Simulation summary

r2SCAN+D3 gives the (010) surface of orthorhombic HoTe3 (Cmcm) an E_vac − EF of 4.9 eV.
DFT (r2SCAN) gives the (0001) surface of Zr2MnFe3 (R-3m) a ΔE_COOH* (r2SCAN) of -2.73 eV, a ΔE_HCOO* (r2SCAN) of -3.55 eV and a r2SCAN adsorption energy difference (COOH minus HCOO) of 0.825 eV.
DFT (r2SCAN) gives Ti6Al2O (Fm-3m) a V/N of 15 Å³/atom.
DFT (r2SCAN) predicts that the (110) surface of tetragonal Rh2CdSi (P4/mmm) has a surface energy σ of 1.6 J m⁻².